DFT results

interstitial H in amorphous InGaZnO4 of low density (5.24 g/cm³) (charge +1, as a hydroxyl whose O is bonded to Ga at 1.88 Å, In at 2.17 Å, with the next O 2.0 Å from H) was studied in r²SCAN (remark: a learned potential made the glass; this method's wavenumbers just missed their lab check), where its ω(O-H), harmonic stretch equals 3516 cm⁻¹, its O–H distance equals 0.977 Å and its net charge on H by Bader partitioning equals 0.60 e.